DFT results

Calculations on Ru2MoMn3 (P4/mmm, no. 123) with PET-OMat-S (machine-learned potential) yield an E_f of 0.06 eV per atom.
Calculations on SnBaF6 (Fm-3m, no. 225) with DFT-HSE06 yield a calculated lowest direct band-gap energy E_dir of 8.181 eV.
Calculations on Zr2Pt2Se7Te (P3m1) with DFT-r2SCAN yield a calculated bandgap of 0.00 eV.
Calculations on AgGaGeSe4 (I-4) (on the lattice of AgGaSiSe4) with DFT-r2SCAN (remark: without LO-TO splitting) yield a highest optical phonon frequency at Γ of 280 cm^-1.
Calculations on Al3P2As (P3m1, no. 156) with GW (G₀W₀@PBE) yield a calculated bandgap of 1.94 eV.
Calculations on La4Ba3O9 (R3, no. 146) with r2SCAN+D3(BJ)-ATM (remark: doubtful: it includes the strain energy of another functional's geometry) yield an E_f of -3.33 eV per atom.
With DFT-r2SCAN, we obtain for CdZnGe2Bi4 (I-4, no. 82) (-4.5% (001) biaxial strain, out-of-plane dimension fixed) (remark: without LO-TO splitting) a highest optical phonon frequency at Γ of 211 cm^-1.
With DFT-r2SCAN, we obtain for WMoNaK3O8 (P3m1, no. 156) an E_f of -2.31 eV per atom.
Calculations on AuRbKBr3Cl (Pm, no. 6) with DFT-r2SCAN yield an E_f of -1.37 eV per atom.
With rVV10, we obtain for Rb4SSe (R-3m, no. 166) a V/N of 40.7 Å³ per atom.
Calculations on NaMgSb (P4/nmm) with DFT-PBEsol yield a calculated bandgap of 1.01 eV.
With rSCAN, we obtain for RbHSe (P21/m) an electron effective mass of 0.36 m0.